First-principles data

[HSE06] BiMn₂O₂(PO₄) (Pnma, no. 62): narrowing of the HSE06 gap on aligning the spins = 0.37 eV, HSE06 gap with parallel spins = 3.00 eV